First-principles data

[PET-OMat-S (machine-learned potential)] TiRuSi (010) surface in No. 62, 5.9 Å thick layer: surface energy = 2.4 J/m2